HSE06-D3(BJ)//r2SCAN+rVV10 gives the reaction Hf(OtBu)4 → Hf(OtBu)3* + OtBu* (Hf(OtBu)4 = tetrakis(tert-butoxo)hafnium) on unpassivated a-HfO₂ slab without adsorbates (1.19 nm² cell) (remark: r2SCAN+rVV10 missed its lab check on barriers; crowded by its periodic images; one patch of a glass that a learned potential made) an activation barrier from the adsorbed state of 0.47 eV and a TS energy relative to separated reactants of -3.42 eV. r2SCAN+rVV10 predicts that bis(N,N'-diisopropylacetamidinato)manganese adsorbed on methylated a-SiO₂ slab modeling SiOCH, bearing 2.8 Si-CH₃ groups and 1.4 OH groups per nm² (1.45 nm² cell) (remark: not checked against measurements; one patch of a glass that a learned potential made; the slab may have a lower form) has an E_ads of the molecule (negative = bound) of -1.10 eV. r2SCAN+rVV10 gives the reaction Mn(EtCp)2 → C14H17Mn* + H* (by C-H scission; Mn(EtCp)2 = bis(ethylcyclopentadienyl)manganese) on bare Ru(0001) (1.01 nm² cell) (remark: crowded by its periodic images) a qB(reacting Ru, TS) from Bader charge analysis of 0.10 e, a qB(reacting C, TS) from Bader charge analysis of -0.26 e and a qB(reacting H, TS) from Bader charge analysis of -0.04 e. r2SCAN+rVV10 predicts that the reaction [C2H5O]* + HfCl4 → Cl* + [C2H5O]HfCl3 at a full inhibitor layer of ethanol (bound by EtOH → C2H5O* + ½ H2; 7.8 per nm²), less one molecule per cell, on bare cubic-phase TaN(100) with a distortion (1.54 nm² cell) (remark: not checked against measurements; a higher saddle may lie on the way; an unconfirmed saddle; its electronic state is in doubt; the ideal slab's distortion is peculiar to this cell) has an activation barrier from the adsorbed state of 2.46 eV.